Relaxed structures from a DFT study of RhO(acac) adsorbed on Rh(100)

They can include metastable forms and reference structures, such as a clean host or a free molecule. Learned potentials proposed many of the starting structures, and made any amorphous part.

A slab (C5H7O3Rh81), relaxed in rev-vdW-DF2 with the first 48 atoms held:
96
Lattice="10.7803 0 0 0 10.7803 0 0 0 25" pbc="T T F"
Rh 0 0 6
Rh 2.695 0 6
Rh 5.39 0 6
Rh 8.085 0 6
Rh 0 2.695 6
Rh 2.695 2.695 6
Rh 5.39 2.695 6
Rh 8.085 2.695 6
Rh 0 5.39 6
Rh 2.695 5.39 6
Rh 5.39 5.39 6
Rh 8.085 5.39 6
Rh 0 8.085 6
Rh 2.695 8.085 6
Rh 5.39 8.085 6
Rh 8.085 8.085 6
Rh 1.347 1.347 7.906
Rh 4.043 1.347 7.906
Rh 6.738 1.347 7.906
Rh 9.433 1.347 7.906
Rh 1.347 4.043 7.906
Rh 4.043 4.043 7.906
Rh 6.738 4.043 7.906
Rh 9.433 4.043 7.906
Rh 1.347 6.738 7.906
Rh 4.043 6.738 7.906
Rh 6.738 6.738 7.906
Rh 9.433 6.738 7.906
Rh 1.347 9.433 7.906
Rh 4.043 9.433 7.906
Rh 6.738 9.433 7.906
Rh 9.433 9.433 7.906
Rh 0 0 9.811
Rh 2.695 0 9.811
Rh 5.39 0 9.811
Rh 8.085 0 9.811
Rh 0 2.695 9.811
Rh 2.695 2.695 9.811
Rh 5.39 2.695 9.811
Rh 8.085 2.695 9.811
Rh 0 5.39 9.811
Rh 2.695 5.39 9.811
Rh 5.39 5.39 9.811
Rh 8.085 5.39 9.811
Rh 0 8.085 9.811
Rh 2.695 8.085 9.811
Rh 5.39 8.085 9.811
Rh 8.085 8.085 9.811
Rh 1.344 1.335 11.735
Rh 4.02 1.329 11.74
Rh 9.432 1.345 11.717
Rh 6.723 1.353 11.705
Rh 4.041 4.036 11.724
Rh 9.43 4.037 11.741
Rh 6.746 4.053 11.738
Rh 1.344 6.726 11.746
Rh 4.04 6.741 11.726
Rh 6.752 6.717 11.732
Rh 9.448 6.745 11.744
Rh 1.346 9.418 11.739
Rh 4.055 9.434 11.714
Rh 6.744 9.418 11.713
Rh 9.44 9.428 11.728
Rh 1.329 4.054 11.751
Rh 5.401 0.002 13.539
Rh 8.059 0 13.523
Rh 8.065 2.644 13.538
Rh 0.001 2.661 13.544
Rh 2.709 5.368 13.547
Rh 5.378 5.382 13.549
Rh 5.414 8.087 13.532
Rh 2.699 0.041 13.62
Rh 10.74 0.01 13.616
Rh 2.696 2.696 13.553
Rh 5.382 2.684 13.553
Rh 2.773 8.021 13.582
Rh 8.06 8.133 13.55
Rh 0.046 5.376 13.701
Rh 8.012 5.35 13.689
Rh 0.149 8.166 13.713
O 9.414 5.043 15.068
O 2.409 9.362 15.131
Rh 9.366 6.95 15.394
C 1.131 8.961 15.501
C 0.208 10.12 15.664
H 0.701 0.26 16.022
O 9.074 8.784 16.249
C 9.672 9.912 16.224
H 1.874 7.098 16.332
H 9.374 1.238 16.618
C 1.265 7.958 16.642
H 7.896 0.224 16.737
C 8.977 0.263 16.928
H 0.294 7.59 17.011
H 1.774 8.465 17.483
H 9.129 0.147 18.016

A slab (C5H7O3Rh81), relaxed in rev-vdW-DF2 with the first 48 atoms held:
96
Lattice="10.7803 0 0 0 10.7803 0 0 0 25" pbc="T T F"
Rh 0 0 6
Rh 2.695 0 6
Rh 5.39 0 6
Rh 8.085 0 6
Rh 0 2.695 6
Rh 2.695 2.695 6
Rh 5.39 2.695 6
Rh 8.085 2.695 6
Rh 0 5.39 6
Rh 2.695 5.39 6
Rh 5.39 5.39 6
Rh 8.085 5.39 6
Rh 0 8.085 6
Rh 2.695 8.085 6
Rh 5.39 8.085 6
Rh 8.085 8.085 6
Rh 1.347 1.347 7.906
Rh 4.043 1.347 7.906
Rh 6.738 1.347 7.906
Rh 9.433 1.347 7.906
Rh 1.347 4.043 7.906
Rh 4.043 4.043 7.906
Rh 6.738 4.043 7.906
Rh 9.433 4.043 7.906
Rh 1.347 6.738 7.906
Rh 4.043 6.738 7.906
Rh 6.738 6.738 7.906
Rh 9.433 6.738 7.906
Rh 1.347 9.433 7.906
Rh 4.043 9.433 7.906
Rh 6.738 9.433 7.906
Rh 9.433 9.433 7.906
Rh 0 0 9.811
Rh 2.695 0 9.811
Rh 5.39 0 9.811
Rh 8.085 0 9.811
Rh 0 2.695 9.811
Rh 2.695 2.695 9.811
Rh 5.39 2.695 9.811
Rh 8.085 2.695 9.811
Rh 0 5.39 9.811
Rh 2.695 5.39 9.811
Rh 5.39 5.39 9.811
Rh 8.085 5.39 9.811
Rh 0 8.085 9.811
Rh 2.695 8.085 9.811
Rh 5.39 8.085 9.811
Rh 8.085 8.085 9.811
Rh 1.336 1.336 11.738
Rh 4.046 1.349 11.711
Rh 6.756 1.347 11.718
Rh 9.45 1.341 11.736
Rh 1.351 4.038 11.719
Rh 9.43 4.039 11.718
Rh 4.058 4.053 11.737
Rh 6.724 4.055 11.737
Rh 1.332 6.749 11.739
Rh 4.051 6.734 11.741
Rh 6.746 6.745 11.747
Rh 9.441 6.744 11.735
Rh 1.361 9.433 11.734
Rh 4.066 9.415 11.731
Rh 6.737 9.431 11.715
Rh 9.429 9.435 11.736
Rh 2.756 0.014 13.539
Rh 5.4 0.01 13.532
Rh 0.006 2.71 13.548
Rh 2.703 2.69 13.547
Rh 5.392 2.67 13.548
Rh 8.08 2.701 13.546
Rh 2.668 5.367 13.542
Rh 8.097 5.369 13.543
Rh 10.778 5.38 13.545
Rh 2.713 8.079 13.53
Rh 8.04 0.037 13.567
Rh 5.387 5.358 13.634
Rh 8.064 8.064 13.561
Rh 0.044 0.068 13.677
Rh 0.021 8.023 13.697
Rh 5.362 8.1 13.747
O 0.416 9.44 15.035
Rh 9.293 9.444 15.399
O 5.167 5.812 15.588
C 4.984 7.12 15.75
H 7.11 7.36 15.695
C 6.177 7.947 15.763
H 2.884 6.814 15.985
H 3.368 8.516 16.274
C 3.668 7.469 16.402
C 6.395 9.234 16.376
O 7.578 9.713 16.413
H 4.525 10.303 16.394
C 5.349 10.048 17.081
H 5.805 0.196 17.442
H 3.729 7.25 17.484
H 4.92 9.491 17.928

A slab (C5H7O3Rh81), relaxed in rev-vdW-DF2 with the first 48 atoms held:
96
Lattice="10.7803 0 0 0 10.7803 0 0 0 25" pbc="T T F"
Rh 0 0 6
Rh 2.695 0 6
Rh 5.39 0 6
Rh 8.085 0 6
Rh 0 2.695 6
Rh 2.695 2.695 6
Rh 5.39 2.695 6
Rh 8.085 2.695 6
Rh 0 5.39 6
Rh 2.695 5.39 6
Rh 5.39 5.39 6
Rh 8.085 5.39 6
Rh 0 8.085 6
Rh 2.695 8.085 6
Rh 5.39 8.085 6
Rh 8.085 8.085 6
Rh 1.347 1.347 7.906
Rh 4.043 1.347 7.906
Rh 6.738 1.347 7.906
Rh 9.433 1.347 7.906
Rh 1.347 4.043 7.906
Rh 4.043 4.043 7.906
Rh 6.738 4.043 7.906
Rh 9.433 4.043 7.906
Rh 1.347 6.738 7.906
Rh 4.043 6.738 7.906
Rh 6.738 6.738 7.906
Rh 9.433 6.738 7.906
Rh 1.347 9.433 7.906
Rh 4.043 9.433 7.906
Rh 6.738 9.433 7.906
Rh 9.433 9.433 7.906
Rh 0 0 9.811
Rh 2.695 0 9.811
Rh 5.39 0 9.811
Rh 8.085 0 9.811
Rh 0 2.695 9.811
Rh 2.695 2.695 9.811
Rh 5.39 2.695 9.811
Rh 8.085 2.695 9.811
Rh 0 5.39 9.811
Rh 2.695 5.39 9.811
Rh 5.39 5.39 9.811
Rh 8.085 5.39 9.811
Rh 0 8.085 9.811
Rh 2.695 8.085 9.811
Rh 5.39 8.085 9.811
Rh 8.085 8.085 9.811
Rh 1.35 1.337 11.715
Rh 9.437 1.342 11.74
Rh 4.038 1.35 11.716
Rh 1.356 4.048 11.734
Rh 4.054 4.042 11.724
Rh 6.768 4.043 11.733
Rh 1.356 6.726 11.73
Rh 4.04 6.734 11.722
Rh 6.733 6.73 11.732
Rh 9.438 6.737 11.727
Rh 1.346 9.413 11.713
Rh 4.058 9.434 11.721
Rh 6.753 9.445 11.739
Rh 9.416 9.444 11.746
Rh 6.72 1.363 11.755
Rh 9.428 4.027 11.75
Rh 0.038 2.697 13.535
Rh 8.116 5.405 13.547
Rh 5.385 8.098 13.543
Rh 2.697 10.74 13.53
Rh 0.05 10.757 13.543
Rh 2.67 2.644 13.598
Rh 5.346 2.741 13.585
Rh 0.02 5.396 13.56
Rh 5.42 5.489 13.59
Rh 0.015 8.07 13.552
Rh 2.694 8.073 13.55
Rh 8.093 8.073 13.552
Rh 5.333 10.752 13.575
Rh 8.124 2.748 13.7
Rh 2.745 5.315 13.661
Rh 8.107 10.713 13.7
O 8.431 1.322 15.069
O 4.991 4.238 15.167
Rh 6.53 1.419 15.406
C 3.664 4.415 15.475
C 2.921 3.143 15.666
H 1.9 3.302 16.036
C 3.486 1.909 16.192
O 4.722 1.604 16.301
H 3.946 6.423 16.253
C 3.431 5.492 16.525
H 2.798 10.683 16.538
H 1.486 1.13 16.568
H 2.358 5.698 16.649
C 2.532 0.929 16.833
H 3.832 5.135 17.492
H 2.649 0.999 17.928

A slab (C5H7O3Rh81), relaxed in rev-vdW-DF2 with the first 48 atoms held:
96
Lattice="10.7803 0 0 0 10.7803 0 0 0 25" pbc="T T F"
Rh 0 0 6
Rh 2.695 0 6
Rh 5.39 0 6
Rh 8.085 0 6
Rh 0 2.695 6
Rh 2.695 2.695 6
Rh 5.39 2.695 6
Rh 8.085 2.695 6
Rh 0 5.39 6
Rh 2.695 5.39 6
Rh 5.39 5.39 6
Rh 8.085 5.39 6
Rh 0 8.085 6
Rh 2.695 8.085 6
Rh 5.39 8.085 6
Rh 8.085 8.085 6
Rh 1.347 1.347 7.906
Rh 4.043 1.347 7.906
Rh 6.738 1.347 7.906
Rh 9.433 1.347 7.906
Rh 1.347 4.043 7.906
Rh 4.043 4.043 7.906
Rh 6.738 4.043 7.906
Rh 9.433 4.043 7.906
Rh 1.347 6.738 7.906
Rh 4.043 6.738 7.906
Rh 6.738 6.738 7.906
Rh 9.433 6.738 7.906
Rh 1.347 9.433 7.906
Rh 4.043 9.433 7.906
Rh 6.738 9.433 7.906
Rh 9.433 9.433 7.906
Rh 0 0 9.811
Rh 2.695 0 9.811
Rh 5.39 0 9.811
Rh 8.085 0 9.811
Rh 0 2.695 9.811
Rh 2.695 2.695 9.811
Rh 5.39 2.695 9.811
Rh 8.085 2.695 9.811
Rh 0 5.39 9.811
Rh 2.695 5.39 9.811
Rh 5.39 5.39 9.811
Rh 8.085 5.39 9.811
Rh 0 8.085 9.811
Rh 2.695 8.085 9.811
Rh 5.39 8.085 9.811
Rh 8.085 8.085 9.811
Rh 4.029 1.336 11.747
Rh 9.447 1.336 11.747
Rh 1.347 1.353 11.732
Rh 6.737 1.353 11.721
Rh 1.347 4.049 11.726
Rh 6.737 4.041 11.718
Rh 4.037 4.051 11.728
Rh 9.438 4.051 11.728
Rh 1.347 6.726 11.724
Rh 4.041 6.747 11.727
Rh 6.737 6.732 11.704
Rh 9.434 6.747 11.727
Rh 4.027 9.445 11.745
Rh 6.737 9.445 11.707
Rh 9.448 9.445 11.745
Rh 1.347 9.41 11.757
Rh 2.706 2.734 13.538
Rh 10.768 2.734 13.538
Rh 5.408 5.389 13.543
Rh 8.066 5.389 13.543
Rh 5.433 8.09 13.529
Rh 8.042 8.091 13.529
Rh 5.407 0.014 13.553
Rh 8.068 0.014 13.552
Rh 5.396 2.705 13.55
Rh 8.079 2.705 13.55
Rh 2.796 8.054 13.604
Rh 10.68 8.055 13.604
Rh 2.757 0.058 13.71
Rh 10.718 0.058 13.709
Rh 2.724 5.39 13.654
Rh 10.75 5.391 13.655
O 1.346 0.387 15.082
Rh 1.348 9.264 15.348
C 1.334 5.509 15.617
O 2.749 7.512 15.596
O 10.71 7.519 15.596
C 0.037 6.169 15.675
C 2.635 6.163 15.674
H 1.334 4.491 16.016
H 4.71 5.859 16.168
H 8.738 5.867 16.151
H 3.668 4.436 16.494
H 9.775 4.447 16.494
C 3.716 5.533 16.523
C 9.728 5.543 16.516
H 3.602 5.874 17.568
H 9.832 5.89 17.56
